Computed values

formula, case, method, remark, ΔEB(Zn 2p3/2) relative to the substrate line [eV]
"ZnO(10-10) (wurtzite, clean surface)", "surface Zn atom (bonded to 3 O, and to Cl of the adsorbate; 0.1 Å below the adsorbate-free surface's top heavy atom) beside the adsorbed product of the step Si2Cl6 → SiCl3* + SiCl3* (SiCl3 = trichlorosilyl), at a coverage of 0.75/nm²", PBEsol ΔSCF on r2SCAN+rVV10 geometries, "its lab check passed, but had no case like this; the product may have lower forms", 0.28